Calculated properties

According to r2SCAN+D4, Ag2InGaTe4 (Ama2) (remark: doubtful: it includes the strain energy of another functional's geometry) has a ΔE relative to the I-4 configuration of 57.26 meV atom⁻¹.
According to PBEsol, In2YAlN4 (No. 42) (remark: doubtful: it relaxed to a cell whose proportions differ from the given one's by over 8%) has a ΔE relative to the I-4 configuration of -13.90 meV atom⁻¹.
At the LDA level, Be2SnSiN4 (No. 121) shows a ΔE relative to the I-4 configuration of -19.04 meV atom⁻¹.
According to PBE, Ag2PbGeS4 (No. 39) (remark: doubtful: it includes the strain energy of another functional's geometry) has a ΔE relative to the I-4 configuration of 69.72 meV atom⁻¹.
At the PET-OMat-S (machine-learned potential) level, ZnGa2Te4 (No. 39) shows a ΔE relative to the I-4 configuration of 8.132 meV atom⁻¹.
According to optB86b-vdW, ZnGa2Se4 (No. 42) (remark: doubtful: it includes the strain energy of another functional's geometry) has a ΔE relative to the I-4 configuration of 6.141 meV atom⁻¹.
According to r2SCAN, MgGePb2N4 (No. 42) (remark: doubtful: it includes the strain energy of another functional's geometry) has a ΔE relative to the I-4 configuration of 58.81 meV atom⁻¹.
According to SCAN, CaPbHfTiO6 (No. 112) (remark: doubtful: it includes the strain energy of another functional's geometry) has a ΔE relative to the I-4 configuration of 8.369 meV atom⁻¹.
At the PBE level, Hg2GeSe4 (No. 42) (remark: doubtful: it includes the strain energy of another functional's geometry) shows a ΔE relative to the I-4 configuration of 4.898 meV atom⁻¹.
At the PBEsol level, CdGa2Se4 (No. 42) shows a ΔE relative to the I-4 configuration of 15.19 meV atom⁻¹.
At the LDA level, CdIn2Te4 (No. 40) (remark: doubtful: it includes the strain energy of another functional's geometry) shows a ΔE relative to the I-4 configuration of 14.60 meV atom⁻¹.
According to PBE, WZrS4 (No. 17) has a ΔE relative to the I-4 configuration of -31.95 meV atom⁻¹.
According to HSE06, CdSc2S4 (No. 40) (remark: doubtful: it includes the strain energy of another functional's geometry) has a ΔE relative to the I-4 configuration of -43.96 meV atom⁻¹.
At the PBEsol level, ScInAl2N4 (No. 40) shows a ΔE relative to the I-4 configuration of 24.15 meV atom⁻¹.
At the PBE level, Ag2GaAlS4 (No. 39) shows a ΔE relative to the I-4 configuration of 59.45 meV atom⁻¹.
At the PBE+D3(BJ) level, Ag2CdGeSe4 (No. 1) shows a ΔE relative to the I-4 configuration of 9.683 meV atom⁻¹.